Formula & Space group & System & Method & DP constant for holes [eV] \\
\hline
Zr6CrI12 & R-3, no. 148 & temperature: 900, bands: hse06, carriers: holes, doping: 19 & strained cells' levels (r²SCAN, without spin-orbit coupling) & 0.5 \\
PbZnTe2 & R3m & temperature: 600, bands: hse06, carriers: holes, doping: 19 & strained cells' levels (r²SCAN, without spin-orbit coupling) & 2.3 \\
CeOBr2 & P63/mmc, no. 194 & - & strained cells' levels (r²SCAN, without spin-orbit coupling) & 1.7 \\
AlZn2AgTe4 & I-42m, no. 121 & - & strained cells' levels (r²SCAN, without spin-orbit coupling) & 1.9 \\
CaPb4Se5 & P4/nmm & - & strained cells' levels (r²SCAN, without spin-orbit coupling) & 2.8 \\
ZnCdSb2 & Pca21, no. 29 & - & strained cells' levels (r²SCAN, without spin-orbit coupling) & 1.8 \\
InSbSi2Te6 & R3, no. 146 & temperature: 600, bands: hse06, carriers: holes, doping: 19 & strained cells' levels (r²SCAN, without spin-orbit coupling) & 1.6 \\
Bi3SbS6 & R-3m, no. 166 & temperature: 900, bands: hse06, carriers: holes, doping: 19 & strained cells' levels (r²SCAN, without spin-orbit coupling) & 2.4 \\